First-principles data

## single Cl atom adsorbed on Ag(100)
r2SCAN+rVV10 results
nearest-neighbor Ag distance at the lowest-energy site: 2.73 Å
adatom height at the lowest-energy site, relative to the outermost atom of the clean surface: 1.80 Å
Bader charge q in the most favorable site: -0.58 e
absolute value of the Hirshfeld-projected spin moment on the adatom, most stable site: 0.00 μ_B